First-principles data

| crystal | symmetry | system | method | remark | principal ²⁹Si hyperfine value (smallest in size) [MHz] | principal ²⁹Si hyperfine value (middle in size) [MHz] | principal ²⁹Si hyperfine value (largest in size) [MHz] |
|---|---|---|---|---|---|---|---|
| silicon | - | W at a substitutional site (W_Si), charge -1, spin 1/2, about D2d symmetry, nucleus: Si with 4 Si at 2.36 Å, 6.66 Å from the atom with the most spin, mean of 8 alike | HSE06 | the isotropic part lacks core polarization | 1.52 | 1.60 | 1.69 |
| 4H-SiC | P63mc | Be on C's site, 4H polytype, charge -1, spin 1/2, on the quasi-cubic site of C, about Cs symmetry, nucleus: Si with 3 C at 1.88 to 1.92 Å and 1 Be at 2.02 Å, 2.02 Å from the atom with the most spin, mean of 2 alike | HSE06 | the isotropic part lacks core polarization | -127 | -130 | -217 |